Calculated properties

Compound & Case & Method & Remark & Result \\
\hline
α-cristobalite SiO2(101) with 4.9 single silanols per nm² & band of the O-H stretch of hydrogen-bonded OH bonded to Si (one mode per cell) at the reacting site after the step O-SiMe3* + ZrCl4 → O-ZrCl3* + SiMe3Cl (earlier: SiMe3(NMe2) binds at O-H and loses NMe2 as HNMe2), 1.6 nm² cell & rev-vdW-DF2 & such values missed their lab check in r2SCAN+rVV10; the product may have lower forms & harmonic wavenumber 3475 cm-1 \\
amorphous In-Ga oxide (In:Ga = 1:5) & O atom (bonded to 3 Ga; 3.29 Å from the defect) at an O vacancy (charge +2; the missing O was bonded to 1 In and 2 Ga; nearest metals In at 2.3 Å, Ga at 2.5 Å, Ga at 2.9 Å, Ga at 3.1 Å and Ga at 3.3 Å) & HSE06 on r2SCAN geometries & such values missed their lab check; a learned potential made the glass; includes a lasting rearrangement of the glass & quadrupole coupling C_Q of ¹⁷O 5.61 MHz \\
gaseous CF3OCH3 & name: methyl trifluoromethyl ether & binary-encounter-Bethe (BEB) theory on G0W0 levels//ωB97X-D3(BJ) & not checked against measurements & total electron-impact ionization cross section at 200 eV 8.21 Å²; total electron-impact ionization cross section at 500 eV 5.34 Å²; total electron-impact ionization cross section at 1000 eV 3.38 Å² \\
reaction Rh(acac)(cod)* → Rh(acac)* + cod* on Rh(211) precovered with 5.6 Al per nm² & 1.78 nm² cell, acac: acetylacetonate, cod: 1,5-cyclooctadiene & RPBE//rev-vdW-DF2 & it may split as it lands & activation barrier from the adsorbed reactant 0.75 eV \\
formation of CHCHCHCHCH(ad) from an adsorbed Cp ligand on (111)-oriented copper & - & optB88-vdW//rev-vdW-DF2 & the same calculation in rev-vdW-DF2 missed its lab check & activation barrier from the adsorbed reactant 2.01 eV \\
hydrogen interstitial near the heterointerface of an amorphous La$_2$O$_3$ film on amorphous HfO$_2$ & z = 3.8 Å into a-HfO$_2$ (z = 0 at interface 1), nearest bonded atoms 1 O at q = +1, 2 Hf and 2 La at q = -1 & DFT-r2SCAN & one site in one model; one charge is only metastable; its depth differs with its charge; the same calculation in HSE06 missed its lab check & transition level above valence band of amorphous La2O3 (+1/0) 4.13 eV \\
transition state of the gas-phase oxidative addition Mo(EtCp)2 + HCl → MoH(EtCp)2Cl & triplet pathway & ωB97X-D3(BJ) & - & Cl-H distance (breaking bond) 1.77 Å; Cl-H Mayer bond order (breaking bond) 0.29; Mo-Cl distance (forming bond) 3.19 Å; Mo-Cl Mayer bond order (forming bond) 0.34; Mo-H distance (forming bond) 1.75 Å; Mo-H Mayer bond order (forming bond) 0.57 \\
reaction AlH2(Cp)* → AlH(Cp)* + H* on Al/Cu-terminated θ-CuAl2(101) & - & r2SCAN+rVV10//rev-vdW-DF2 & this method puts whole depositions too far uphill & reaction energy (each species adsorbed separately) -0.39 eV \\